Computed values

crystal & space group & case & method & remark & result \\
\hline
La$_{2}$FeAlO$_{6}$ & P4/mmm & external pressure of 8 GPa & DFT (PBEsol) & doubtful & largest on-site spin moment 2.094 μB \\
GdAuIn & P$\bar{6}$2m & +1.5% [11$\bar{2}$0]/[0001] shear strain & DFT (PBE) & - & largest on-site spin moment 6.788 μB; energy difference ΔE with respect to the unstrained lattice 0.850 meV/atom; shearing stress (τ) 0.757 GPa \\